Simulation summary

ordered Sc0.25In0.25Ga0.25Al0.25N [P2/m, no. 10], neutral antisite scandium on the indium sublattice (Sc_In), periodic cell with 32 atoms / DFT (PBEsol) / mean radial shift ⟨Δr⟩ of the defect's first neighbours (negative if inward): -0.040 Å / largest host-atom relaxation distance: 0.066 Å
BiSbSe3 [R3m, no. 160], neutral missing selenium atom (v_Se) (next to 3 Bi), periodic cell with 35 atoms / PBE+D3(BJ) / mean radial shift ⟨Δr⟩ of the defect's first neighbours (negative if inward): -0.149 Å / largest host-atom relaxation distance: 0.183 Å